First-principles data

## hexagonal Cu$_{2}$V$_{2}$Te$_{3}$ (No. 194)
DFT-r2SCAN results
maximum local moment m$_{max}$: 2.60 μ_B
net magnetization: 0.00 T
lowest energy among non-FM spin configurations, referenced to FM: -78 meV per magnetic atom

## trigonal K$_{3}$La$_{2}$O$_{4}$ (No. 164)
DFT-r2SCAN results
ΔE$_{f}$: -2.5 eV/atom

## orthorhombic Y$_{2}$GaSbO$_{7}$ (No. 74)
DFT-r2SCAN results
K$_{0}$: 192 GPa

## tetragonal Ni$_{14}$O$_{15}$ (No. 87), double counting: following, bands: r2scan, kelvin: 600
r2SCAN+DMFT at 600 K, paramagnetic, with an assumed rate for phonons results
dc resistivity ρ at T = 600 K (DMFT): 511 micro-ohm cm
S (DMFT, 600 K): 69 μV K⁻¹

## rhombohedral Cu$_{5}$Co$_{4}$AlO$_{10}$ (No. 166)
r2SCAN+U results
ΔE$_{f}$: -1.3 eV/atom

## Re2Os (R3m)
r2SCAN, with independent particles results
film k at 365 nm: 3.72
Re(ñ) of the film at 365 nm: 3.71

## orthorhombic NiPdO$_{2}$ (No. 53)
r2SCAN+U results
D$_{calc}$: 6.96 g/cm^3

## ErCoSb (F-43m)
DFT-PBEsol results
shear modulus of elasticity: 55 GPa
Young's modulus of elasticity: 142 GPa

## Sr3Ni2O6 (I4/mmm)
DFT-r2SCAN results
D$_{calc}$: 5.51 g/cm^3
decomposition energy ΔE$_{d}$ (compound minus competing phases): 38 meV per atom
E$_{coh}$ per atom: 5.05 eV/atom
density of states at the Fermi level: 0.22 per eV per atom

## trigonal Ti$_{2}$Ru$_{3}$Ge (No. 164)
DFT-r2SCAN results
K$_{0}$: 242 GPa

## cubic B$_{4}$AsP$_{3}$ (No. 215)
DFT-HSE06 results
theoretical minimum direct band gap: 1.90 eV
theoretical energy gap including spin-orbit interaction: 1.85 eV
D$_{calc}$: 3.64 g/cm^3
decomposition energy ΔE$_{d}$ (compound minus competing phases): 18 meV per atom

## trigonal Ni$_{2}$Be$_{2}$P (No. 156)
DFT-r2SCAN results
net magnetic moment μ: 0.0 μ_B/atom

## trigonal CdZnO$_{2}$ (No. 156)
DFT-HSE06 results
net magnetic moment μ: 0.0 μ_B/atom

## tetragonal Ti$_{3}$Ta$_{5}$ (No. 115)
DFT-r2SCAN results
shear modulus of elasticity: 35 GPa
Young's modulus of elasticity: 98 GPa

## CdSb-type zinc monoarsenide, temperature: 900, bands: hse06, carriers: holes, doping: 19
strained cells' stresses (r2SCAN) results
longitudinal elastic modulus (AMSET input): 132 GPa

## Li3Sr3La5O12 (Pm), (11-1) surface
DFT-r2SCAN results
surface formation energy: 1.0 J m⁻²